DFT results

Compound & Symmetry & System & Functional & Calculated bandgap [eV] \\
\hline
Pb$_{3}$Ta$_{3}$C$_{4}$Ge$_{2}$ & Pmm2, #25 & - & HSE & 0.00 \\
carbon dioxide-III & Cmce, #64 & 2 GPa & HSE06+D3 & 8.49 \\
Zn$_{5}$S$_{3}$Se$_{2}$ & R3m, #160 & -2.25% [0001] uniaxial strain & r²SCANh & 2.78 \\
PbMgSSe & P$\bar{6}$m2, #187 & - & GW (G0W0 from PBE) & 1.01 \\
In2HfSiO7 & Cm & -0.8% uniaxial strain along [001] & evGW@r²SCAN & 5.50 \\
PtAl4Pb & P4/mmm & - & r²SCAN+SOC & 0.00 \\
CuPtRhTi & Pmmm, #47 & - & HISS & 0.00 \\
Zr$_{2}$N$_{2}$Te & Immm, #71 & +2% biaxial strain parallel to (001) & mBJ & 0.51 \\
CuCd$_{6}$ & R$\bar{3}$, #148 & at the lattice parameters of Ag$_{6}$Cu & HSE & 0.00 \\
PdNiPt$_{8}$La$_{2}$ & P6/mmm, #191 & +1% biaxial strain parallel to (10$\bar{1}$0) & HSE & 0.00 \\
AgCd2AlS4 & C2 & - & r²SCAN & 1.73 \\
chlorine (Cl) & Cmce, #64 & +2.25% [100] uniaxial strain & DFT-LDA & 2.43 \\